Calculated properties

Calculations on the recoil ejection of Mg from the surface of clean MgO(100) after replacing O with 2 F at 2.8 nm⁻² (outermost Mg atom with 4 Mg-F bonds to the surface, 16.22 eV recoil along the outward surface normal, 1.41 nm² cell, 0 K, single trajectory) with r2SCAN molecular dynamics yield a rise of the Mg (at 46.64 fs) of 3.56 Å and a rise of the Mg (at 56.58 fs) of 4.01 Å.